We ran PBEsol on ZrTiGe2Si2 in C2 and found that its V/N is 15.8 Å3/atom. We ran MS2 on a nanosheet of tungsten dioxide and found that its electron affinity χ is 4.83 eV.